Simulation summary

Formula & Functional & Remark & Result \\
\hline
SiGe (Ge content 90.625%)–Hg0.25Zn0.5Cd0.25S heterointerface, (110) orientation, at the in-plane lattice constant of GaAs & HSE06 + spin-orbit coupling & this method failed a lab check: barrier for electrons & electron barrier from the first layer into the second -0.507 eV \\
monoclinic MoO2 (010)/PtAl (100) interface & r2SCAN+rVV10 & - & work of separation 1.16 J/m²; shortest distance across 1.78 Å; contact potential 1.47 eV \\
Zr0.8Y0.2O1.63N0.18 deposited on GaN & r2SCAN with hybrid band edges & a learned potential made the glass & hole barrier 0.578 eV \\
CdTe (110) on a rhombohedral Al2O3 (01-12) substrate & r2SCAN+rVV10 with HSE06 band edges & - & valence offset (film less substrate) 3.09 eV; conduction offset (film less substrate) -3.81 eV \\
P-62m Pd2Ge(11-21) on R3m RbIO3(11-20) & r2SCAN+rVV10 with HSE06 band edges & this method failed a lab check: a barrier's change between two metals on one substrate & electron barrier 0.72 eV; hole barrier 2.87 eV \\
Al0.6Si0.4O0.38N0.88 deposited on GaSb & r2SCAN with hybrid band edges & a learned potential made the glass; this method failed its lab check & electron barrier 2.067 eV; hole barrier 2.385 eV \\
Sr3P2O8 (0001)/RbCl (100) interface & r2SCAN+rVV10 & - & work of separation 0.49 J/m²; shortest distance across 2.91 Å; interface dipole -0.60 eV \\
K (110)/tetragonal zirconia-type ZrO2 (001) & r2SCAN+rVV10 with HSE06 band edges & - & electron barrier 0.43 eV \\
amorphous P0.7Hf0.3O2.35 on GaN & dielectric-dependent PBE0 & a learned potential made the glass & theoretical insulator gap 8.908 eV \\
TmMg (110)/Ca2GeO4 (010) interface & r2SCAN+rVV10 & this method failed a lab check: work of separation & work of separation 1.34 J/m² \\
amorphous Ba0.7La0.3O1.15 on GaN & dielectric-dependent PBE0 & a learned potential made the glass & theoretical insulator gap 4.186 eV \\
AlP–AlGaP (Al content 6.25%) heterointerface, (001) orientation, at the in-plane lattice constant of AlP & HSE06 + spin-orbit coupling & - & electron barrier from the first layer into the second 0.507 eV; hole barrier from the first layer into the second -0.593 eV; theoretical first layer's gap 2.250 eV; theoretical second layer's gap 2.164 eV \\
Nb3Sn (100)/KF (100) contact & r2SCAN+rVV10 with HSE06 band edges & this method failed a lab check: a barrier's change between two metals on one substrate & electron barrier 1.94 eV; hole barrier 6.46 eV \\
CdTe (100) on a CuNbO3 (110) substrate & r2SCAN+rVV10 with HSE06 band edges & - & valence offset (film less substrate) 1.17 eV; conduction offset (film less substrate) 0.22 eV \\
ZnSb (010)/ZnGa2O4 (110) interface & r2SCAN+rVV10 & - & work of separation 0.92 J/m²; shortest distance across 1.93 Å; interface dipole -0.05 eV \\
HoTl (111)/La2Si2O7 (001) interface & r2SCAN+rVV10 & this method failed a lab check: work of separation & work of separation 2.01 J/m² \\